HSE06 hybrid DFT run on quartz (silica) (P3₂21), sulfur-hydrogen pair (S_O–Hᵢ), charge 0, spin 1/2, about C1 symmetry, nucleus: O with 2 Si at 1.61 Å, 2.45 Å from the atom with the most spin (remark: this charge is never the stable one) finished: local p-channel spin population (PAW-sphere projection) = 0.009 electrons